According to LAK on r²SCAN geometries, an In atom (with a share of the trapped electrons; neighbours O at 2.13, 2.13 and 2.22 Å; nearest metal Zn at 2.64 Å; 1.95 Å from the defect) at an O vacancy holding one H (charge -1; as H on metal; the missing O was bonded to 1 In, 1 Ga and 1 Zn; nearest metals In at 2.0 Å, Zn at 2.0 Å, Ga at 2.0 Å, Ga at 3.0 Å and Zn at 3.7 Å) in a-InGaZnO4 at a low density of 4.75 g/cm³ (remark: such values missed their lab check, which had only other elements; a learned potential made the glass; it may ionize in a larger cell; metals trap two of the electrons, and in HSE06 such forms are almost never as stable as charge +1) has a ¹¹⁵In quadrupolar coupling constant C_Q of -299 MHz and a ηQ of 0.38.
At the r2SCAN meta-GGA level, an In atom (bonded to 5 O; to 6 O without the defect; 3.25 Å from the defect) at interstitial H (charge -1; as H on metal; nearest metals In at 1.7 Å, In at 2.1 Å, Zn at 2.5 Å, In at 3.2 Å and In at 3.4 Å) in a-In–Ga–Zn–O with cation ratio In:Ga:Zn = 2:1:1 (remark: such values missed their lab check, which had only other elements; a learned potential made the glass; usually not the lowest form at this charge; includes a lasting rearrangement of the glass) shows a ¹¹⁵In quadrupolar coupling constant C_Q of -110 MHz and a ηQ of 0.87.
According to HSE06 on r²SCAN geometries, an In atom (bonded to 7 O at 2.19 to 2.42 Å) in a-In2O3 (pristine structure from quench run 4) (remark: such values missed their lab check, which had only other elements; a learned potential made the glass; the sign means little, as η is near 1) has a ¹¹⁵In quadrupolar coupling constant C_Q of 157 MHz.